| formula | system | functional | remark | base-10 logarithm of the forward reaction rate constant in s⁻¹ at 200 °C | base-10 logarithm of the forward reaction rate constant in s⁻¹ at 300 °C | base-10 logarithm of the forward reaction rate constant in s⁻¹ at 400 °C | log10 of the reaction probability per incident gas molecule at 300 °C |
|---|---|---|---|---|---|---|---|
| reaction Rh(hfac)(CO)2* → Rh(CO)2* + hfac* on Rh(211) precovered with 4.5 Si per nm² | 1.78 nm² cell, hfac: hexafluoroacetylacetonate | harmonic transition-state theory on rev-vdW-DF2 | this method missed its lab check on clean surfaces' barriers; DFT didn't follow the whole path; may be too fast, as any rise to the separated fragments isn't counted | 8.1 | 8.9 | 9.5 | 0.0 |